formula, space group, method, remark, electron band mass [m_0]
K2TlInO4, P2/m, GGA-PBEsol, -, 0.30
SnMoS4, "R3m, no. 160", r2SCAN+D3(BJ), doubtful: the gap is so narrow that the bands may be inverted, 0.54
RbHgInBr6, "P312, no. 149", GGA-PBEsol, -, 0.42
CdTlP3O6, "R3, no. 146", GGA-PBEsol, -, 0.87
Sr4Ca2P3At3, C2/m, GGA-PBEsol, doubtful, 0.44
TlRhF6, "R-3, no. 148", GGA-PBEsol, -, 0.98
ordered Ga0.8Al0.2As, "I-4m2, no. 119", GGA-PBEsol, -, 0.04
LaLuTa2O8, "C2, no. 5", GGA-PBEsol, doubtful, 1.43
Cd2MnTe3, "P6_3mc, no. 186", HSE, not the ground state, 0.11
Cs5AuI4, I4/mmm, GGA-PBEsol, -, 0.56
HfSe2I2, "C2/m, no. 12", DFT-LDA, -, 0.73
BaCa3SbTe2Cl, "Immm, no. 71", AM05, doubtful, 0.34
Ga3AlBAs5, "Imm2, no. 44", GGA-PBEsol, -, 0.09
ordered RaZr0.5Ti0.5O3, "Fm-3m, no. 225", GGA-PBEsol, doubtful, 0.64
Mg4SiGeO8, F-43m, GGA-PBEsol, -, 0.36
ordered In0.4Al0.6P0.8As0.2, "R3m, no. 160", r2SCAN-L, -, 0.38